DFT results

Q: What does r2SCAN give for Ti substituting for Mg (site 1 of 3) in wadsleyite (Mg2SiO4) [Imma] (1 in 8)?
A: The total spin magnetic moment of the cell is 2 μB and the largest local magnetic moment (spin contribution) is 1.389 μB.

Task: estimate the rev-vdW-DF2 result for a copper-on-gold substitution (next to 7 Al) in Al₆Au₃Co [P3m1] (1/12 substitution) (remark: doubtful: it includes the strain energy of another functional's geometry).
Answer: substitutional energy 0.47 eV

Task: estimate the GW (G₀W₀@r2SCAN) result for Ca2RuH6 [Fm-3m].
Answer: calculated E_g^dir 4.063 eV

Task: estimate the PBEsol result for a chlorine-on-oxygen substitution in CrO₆ScSr₃ [R3̄c] (1/24 substitution) (remark: not the ground state).
Answer: substitutional energy 3.78 eV

Q: What does r2SCAN give for the (100) surface of NaCoF3 [Pnma] (5.6 Å film) (remark: not the ground state)?
A: The E_vac − E_VBM is 5.13 eV.

Task: estimate the HSE06 result for Mg2C3 [Pnnm].
Answer: calculated E_g 2.44 eV

Q: What does r2SCAN give for a neutral tin vacancy (next to 2 Mg and 10 Sn) in MgSn₅ [P6̄2m] (36-atom supercell) (remark: doubtful)?
A: The DOS within ~0.4 eV of E_F is 0.478 states/eV per atom.

Q: What does HSE06 give for the NiRh₄Zn(010) surface [C2/m] (11.8-Å-thick slab)?
A: The work function is 4.18 eV.

Task: estimate the PBEsol result for a cadmium-on-niobium substitution in Ba₂LaNbO₆ [C2/m] (1/4 substitution).
Answer: calculated energy gap between occupied and unoccupied states 0.000 eV

Task: estimate the PBEsol result for a cadmium-on-manganese substitution in MnNNi₂Pt [P4/mmm] (1/8 substitution) (remark: doubtful: it relaxed to a cell whose proportions differ from the given one's by over 8%).
Answer: substitutional energy 1.83 eV

Task: estimate the r2SCAN result for a neutral vanadium vacancy (site 2 of 4) in AlV₁₅ [Pm3̄m] (32-atom supercell).
Answer: DOS within ~0.4 eV of E_F 1.282 states/eV per atom

Task: estimate the PBEsol+SOC result for the (101) surface of UCuSb2 [P4/nmm] (7.8 Å film).
Answer: γ_surf 1.04 J/m^2

Q: What does r2SCAN give for a tin-on-gallium substitution (site 5 of 5) in AlAs₃Ga₅N₃ [P3m1] (1/15 substitution)?
A: The DOS within ~0.4 eV of E_F is 0.095 states/eV per atom.

Task: estimate the PBEsol result for the tetragonal rutile O₂V(101) surface (11.9-Å-thick slab).
Answer: total magnetic moment per atom 0.33 Bohr magnetons per atom

Task: estimate the r2SCAN result for Ag substituting for Mn in B2 MnPd [Pm-3m] (6.25% Ag) (remark: not the ground state).
Answer: cell length a 3.115 Å, mean distance between the dopant and its 8 nearest neighbours 2.761 Å and change in average atomic volume 0.483 %

Task: estimate the r2SCAN result for the Ge₆Mn₆Y(101̄1) surface [P6/mmm] (11.6-Å-thick slab).
Answer: average nearest-neighbor distance ⟨d_NN⟩ 2.553 Å, distance between the top and bottom atomic planes of the slab 10.97 Å and shortest nearest-neighbor distance 2.506 Å